Computed values

We ran r2SCAN+rVV10 on InSn3Se4 (P4/mmm) and found that its volume-normalised absorption cross-section of a small spherical particle in water over 400–700 nm is 9.7 μm²/μm³ and its volume-normalised absorption cross-section of a small spherical particle in water over 700–1350 nm is 3.5 μm²/μm³.
When Ta3MnGa2C2 (P3m1) is calculated with r2SCAN meta-GGA, the volume-normalised absorption cross-section of a small spherical particle in water over 400–700 nm is 12 μm²/μm³ and the volume-normalised absorption cross-section of a small spherical particle in water over 700–1350 nm is 5.1 μm²/μm³.
We ran r2SCAN+rVV10 on Ba2Ag4GeBi3 (P-4m2) and found that its volume-normalised absorption cross-section of a small spherical particle in water over 400–700 nm is 16 μm²/μm³ and its volume-normalised absorption cross-section of a small spherical particle in water over 700–1350 nm is 11 μm²/μm³.
When HfZn2In (P4/mmm) is calculated with r2SCAN meta-GGA, the volume-normalised absorption cross-section of a small spherical particle in water over 400–700 nm is 12 μm²/μm³ and the volume-normalised absorption cross-section of a small spherical particle in water over 700–1350 nm is 6.7 μm²/μm³.